compound & symmetry & case & theory & remark & surface formation energy [J m-2] \\
\hline
(100)-oriented Ni3Al surface & Pmmn, No. 59 & 6.1-Å-thick slab & r²SCAN & - & 2.10 \\
hexagonal CsVCl3 & P63/mmc & (11-20) surface, 10.8 Å film & r2SCAN+rVV10 & not the ground state; doubtful: it includes the strain energy of another functional's geometry & 0.27 \\
(010)-oriented In2AlSb3 surface & Imm2, No. 44 & 13.6-Å-thick slab & r²SCAN & - & 0.46 \\
(11-20)-oriented TiNb2N3 surface & P-6m2, No. 187 & 7.3-Å-thick slab & SevenNet-0 (machine-learned potential) & - & 2.29 \\
Sn2HgS3 & I4/mmm & (100) surface, 7.9 Å film & r²SCAN & - & 0.04 \\
(110)-oriented Zr5Fe4Co surface & P4/mmm, No. 123 & 4.4-Å-thick slab & GGA-PBEsol & - & 1.89 \\
VIr2 & I41/amd & (001) surface, 5.8 Å film & r²SCAN & - & 3.53 \\
(100)-oriented VRh2Pt surface & Ama2, No. 40 & 6.5-Å-thick slab & MS1 & doubtful: it includes the strain energy of another functional's geometry & 2.41 \\
(110)-oriented SrSc4Ni5 surface & P4/mmm, No. 123 & 4.5-Å-thick slab & GGA-PBEsol & - & 1.12 \\
(010)-oriented Cs2In2As2O surface & C2/m, No. 12 & 8.7-Å-thick slab & SevenNet-l3i5+D3(BJ) (machine-learned potential) & - & 0.46 \\
(10-10)-oriented Ti2ZnAl3 surface & P6_3/mmc, No. 194 & 13.3-Å-thick slab & r2SCAN+rVV10 & - & 1.95 \\
HfNb2Ga2 & P4/mbm & (100) surface, 7.0 Å film & HISS & doubtful: it includes the strain energy of another functional's geometry & 2.81 \\